Simulation summary

formula	symmetry	theory	volume per atom [Å3/atom]
V₂Cu₅Ni	P-4m2, tetragonal	PBEsol	12